{"compound": "monoclinic Mo₂NbPtSe₈", "space_group": "P2/m, No. 10", "system": "at 2 GPa", "method": "rev-vdW-DF2", "density of states N(E) averaged over approximately E_F ± 0.4 eV [states/eV per atom]": 0.625}
{"compound": "Cr3CP", "space_group": "Cmcm", "system": "spins alternating (100) planes", "method": "v2-sregTM", "density of states N(E) averaged over approximately E_F ± 0.4 eV [states/eV per atom]": 0.883, "maximum site-projected spin moment [Bohr magnetons]": 1.161}
{"compound": "orthorhombic Fe₅Al₂Si", "space_group": "Fmmm, No. 69", "method": "vdW-DF-cx", "density of states N(E) averaged over approximately E_F ± 0.4 eV [states/eV per atom]": 0.757, "maximum site-projected spin moment [Bohr magnetons]": 2.020}
{"compound": "thiospinel NiRh₂S₄", "method": "DFT (r2SCAN)", "density of states N(E) averaged over approximately E_F ± 0.4 eV [states/eV per atom]": 0.608}
{"compound": "trigonal Sn₅SSe₅Te₄", "space_group": "P3m1, No. 156", "system": "-1% biaxial strain in the (0001) plane", "method": "DFT (LDA)", "density of states N(E) averaged over approximately E_F ± 0.4 eV [states/eV per atom]": 0.311}
{"compound": "cubic PdSe₂", "space_group": "Fd3̄m, No. 227", "method": "DFT (LDA)", "density of states N(E) averaged over approximately E_F ± 0.4 eV [states/eV per atom]": 0.321}
{"compound": "Pb4Zn2Se5Te", "space_group": "P-3m1", "method": "WC", "density of states N(E) averaged over approximately E_F ± 0.4 eV [states/eV per atom]": 0.090}
{"compound": "CdSnAs2", "space_group": "Pmn21", "method": "hybrid DFT (HSE06)", "density of states N(E) averaged over approximately E_F ± 0.4 eV [states/eV per atom]": 0.030}
{"compound": "rhombohedral Sr₃Rh₇Cu₂", "space_group": "R3̄m, No. 166", "method": "BEEF-vdW", "density of states N(E) averaged over approximately E_F ± 0.4 eV [states/eV per atom]": 1.166}
{"compound": "trigonal Sn₄S₆SeTe", "space_group": "P3m1, No. 156", "system": "on the lattice of Zr4S6SeTe", "method": "rev-vdW-DF2", "density of states N(E) averaged over approximately E_F ± 0.4 eV [states/eV per atom]": 0.204}
{"compound": "La5Ag2Sn", "space_group": "I4/mcm", "method": "DFT (LDA)", "density of states N(E) averaged over approximately E_F ± 0.4 eV [states/eV per atom]": 1.317}
{"compound": "VMnCo4Ga2", "space_group": "R-3m", "system": "-1.5% biaxial strain in the (0001) plane", "method": "DFT (PBEsol)", "density of states N(E) averaged over approximately E_F ± 0.4 eV [states/eV per atom]": 0.697, "electron spin polarization in an energy window around E_F [%]": 31.12, "maximum site-projected spin moment [Bohr magnetons]": 2.769, "energy relative to the unstrained structure [meV per atom]": 6.968, "average in-plane stress (tensile positive) [GPa]": -6.760}
{"compound": "C12H16Cl2AuN4O2", "space_group": "P-1", "method": "optB88-vdW", "remark": "doubtful: the average over energy may be far from the value at the Fermi level itself, and can even change the other way", "density of states N(E) averaged over approximately E_F ± 0.4 eV [states/eV per atom]": 0.074}
{"compound": "monoclinic NpSi", "space_group": "P2₁/m, No. 11", "system": "+3% biaxial strain in the (100) plane", "method": "MS-B86bl", "density of states N(E) averaged over approximately E_F ± 0.4 eV [states/eV per atom]": 2.179, "maximum site-projected spin moment [Bohr magnetons]": 3.770}
{"compound": "orthorhombic La₃Pd₄Ga₄", "space_group": "Immm, No. 71", "system": "on the lattice of La3Pd4Si4", "method": "DFT (PBEsol)", "density of states N(E) averaged over approximately E_F ± 0.4 eV [states/eV per atom]": 0.773}
{"compound": "hexagonal MgLu₂B₆", "space_group": "P6₃/mmc, No. 194", "method": "rev-vdW-DF2", "density of states N(E) averaged over approximately E_F ± 0.4 eV [states/eV per atom]": 0.270}
{"compound": "trigonal HfPt₃Se₅Te₃", "space_group": "P3m1, No. 156", "method": "r2SCAN+rVV10", "density of states N(E) averaged over approximately E_F ± 0.4 eV [states/eV per atom]": 0.289}
{"compound": "ZrNiRh2", "space_group": "Pmmm", "method": "revTPSS", "density of states N(E) averaged over approximately E_F ± 0.4 eV [states/eV per atom]": 0.948}
{"compound": "Sc5GeSeS4", "space_group": "C2/m", "system": "+1.2% biaxial strain in the (010) plane", "method": "hybrid DFT (HSE06)", "density of states N(E) averaged over approximately E_F ± 0.4 eV [states/eV per atom]": 0.184, "energy relative to the unstrained structure [meV per atom]": 3.319, "average in-plane stress (tensile positive) [GPa]": 2.125}
{"compound": "tetragonal HfWO₄", "space_group": "P4/nmm, No. 129", "method": "LAK", "density of states N(E) averaged over approximately E_F ± 0.4 eV [states/eV per atom]": 0.690}
{"compound": "orthorhombic Au₁₂Sn₃Sb", "space_group": "Fmm2, No. 42", "method": "DFT (PBEsol)", "density of states N(E) averaged over approximately E_F ± 0.4 eV [states/eV per atom]": 0.277}
{"compound": "cubic Mn₄Fe₇RhSi₄", "space_group": "P4̄3m, No. 215", "method": "DFT (LDA)", "density of states N(E) averaged over approximately E_F ± 0.4 eV [states/eV per atom]": 0.877, "electron spin polarization in an energy window around E_F [%]": 78.11, "maximum site-projected spin moment [Bohr magnetons]": 2.405}
{"compound": "monoclinic La₃YAu₄Pb₄", "space_group": "C2/m, No. 12", "system": "on the lattice of La3YAu4Ge4", "method": "BLYP", "density of states N(E) averaged over approximately E_F ± 0.4 eV [states/eV per atom]": 0.528}
{"compound": "cubic Mn₄FeRu₃Ni₄Ga₄", "space_group": "P4̄3m, No. 215", "method": "hybrid DFT (HSE06)", "density of states N(E) averaged over approximately E_F ± 0.4 eV [states/eV per atom]": 0.204, "electron spin polarization in an energy window around E_F [%]": 44.81, "maximum site-projected spin moment [Bohr magnetons]": 4.079}
{"compound": "tetragonal Mn₅Fe₂Co₇", "space_group": "P4/mmm, No. 123", "method": "DFT (r2SCAN)", "density of states N(E) averaged over approximately E_F ± 0.4 eV [states/eV per atom]": 0.587, "electron spin polarization in an energy window around E_F [%]": 61.00, "maximum site-projected spin moment [Bohr magnetons]": 3.253}
{"compound": "monoclinic BeCu₂PbTe₄", "space_group": "C2, No. 5", "method": "DFT (r2SCAN)", "density of states N(E) averaged over approximately E_F ± 0.4 eV [states/eV per atom]": 0.339}
{"compound": "orthorhombic PtSi", "space_group": "Pnma, No. 62", "system": "on the lattice of PuSi", "method": "hybrid DFT (HSE06)", "density of states N(E) averaged over approximately E_F ± 0.4 eV [states/eV per atom]": 0.389}
{"compound": "tetragonal NaLi₂MoO₄", "space_group": "P4̄2₁m, No. 113", "method": "DFT (PBEsol)", "density of states N(E) averaged over approximately E_F ± 0.4 eV [states/eV per atom]": 0.241, "electron spin polarization in an energy window around E_F [%]": 33.47, "maximum site-projected spin moment [Bohr magnetons]": 0.535, "configurational energy (I4̄2m ordering taken as zero) [meV per atom]": 363.6}
{"compound": "orthorhombic Mg₂Ge", "space_group": "Pnma, No. 62", "system": "-1.6% biaxial strain in the (001) plane", "method": "TASK", "density of states N(E) averaged over approximately E_F ± 0.4 eV [states/eV per atom]": 0.063}
{"compound": "Cs3NaO8", "space_group": "C2/m", "method": "hybrid DFT (HSE06)", "density of states N(E) averaged over approximately E_F ± 0.4 eV [states/eV per atom]": 0.652}
{"compound": "monoclinic Pd₂SeS₃", "space_group": "P2₁, No. 4", "system": "-0.8% biaxial strain in the (001) plane", "method": "rVV10", "density of states N(E) averaged over approximately E_F ± 0.4 eV [states/eV per atom]": 0.190, "energy relative to the unstrained structure [meV per atom]": 0.877, "average in-plane stress (tensile positive) [GPa]": -0.940}
{"compound": "pyrochlore Bi₂Ir₂O₇", "system": "+1.6% uniaxial strain along [111]", "method": "optB88-vdW", "density of states N(E) averaged over approximately E_F ± 0.4 eV [states/eV per atom]": 0.352}